Computed values

amorphous InGaZnO4 of low density (5.53 g/cm³), O atom (bonded to 2 In and 1 Ga; 3.34 Å from the defect) at interstitial H (charge -1; as a hydroxyl; nearest metals Zn at 2.3 Å, In at 2.6 Å, Zn at 2.9 Å, In at 2.9 Å and Ga at 2.9 Å) by LAK on r2SCAN geometries (remark: such values missed their lab check; a learned potential made the glass; metals trap two of the electrons, and in HSE06 such forms are almost never as stable as charge +1) → quadrupole coupling C_Q of ¹⁷O 4.58 MHz